Calculated properties

Compound & Symmetry & System & Theory & Remark & Result \\
\hline
rutile-type IrO₂ & - & uniaxially strained by -3% along [001] & LAK & - & DOS within ~0.2 eV of EF 0.517 states/eV per atom; elastic strain energy 15.55 meV/atom; tension-positive uniaxial stress -14.28 GPa \\
Mg2SSe & I-42d & - & DFT (PBEsol) & - & volume per atom 24.3 Å³/atom \\
BaSrCl4 & P4/nmm & 2 + 2 superlattice & hybrid DFT (HSE06) & - & calculated energy gap 6.49 eV \\
triclinic ZrW₃O₈ & P1, triclinic & - & PET-MAD-S 1.6 (machine-learned potential) & doubtful: the cell and its end members may not have kept one structure & ΔH_mix relative to ZrO₂ (P21/c) and WO₂ (P21/c) 82.23 meV/atom \\
trigonal LuInW₂O₈ & P3̄m1, trigonal & - & PET-OMat-S (machine-learned potential) & - & c44 8.58 GPa; Poisson's ratio (Voigt–Reuss–Hill average) 0.304; longitudinal wave velocity of the polycrystalline aggregate 2.954 km/s; transverse wave speed cT in a polycrystalline solid 1.569 km/s; θD^el 192.8 K \\
half-Heusler CoNbSb & F-43m & - & MACE-MPA-0 (machine-learned potential) & - & formation energy per atom -0.26 eV atom⁻¹ \\
Rh2In3 & P-3m1 & at 4 GPa & PET-OMat-S (machine-learned potential) & without LO-TO splitting & top zone-centre optical mode 201 1/cm \\
In2Al4Sb3As3 & P3m1 & - & DFT (PBEsol) & - & c44 21.85 GPa; Poisson's ratio (Voigt–Reuss–Hill average) 0.300; empirically predicted hardness HV 3.807 GPa; longitudinal wave velocity of the polycrystalline aggregate 4.354 km/s; transverse wave speed cT in a polycrystalline solid 2.327 km/s; θD^el 256.2 K \\
hexagonal MnCoGe & P63/mmc & +2.4% biaxial strain in the (10-10) plane, other dimensions held & hybrid DFT (HSE06) & - & calculated energy gap 0.00 eV \\
monoclinic BeZnCdS₂Se & P2₁, monoclinic & - & SG4 & - & calculated energy gap 2.02 eV \\
monoclinic PdCu₂ & C2/m, monoclinic & - & EAM (force field) & without LO-TO splitting & top zone-centre optical mode 246 1/cm \\
tetragonal MnCo₂InGa₂ & I4/mmm, tetragonal & - & DFT (PBEsol) & - & net magnetic moment μ 0.44 μB/atom \\